DFT results

Q: What does DFT-r2SCAN give for YCuSn₂ [P4/nmm]?
A: The shear modulus is 38 GPa and the E-modulus is 96 GPa.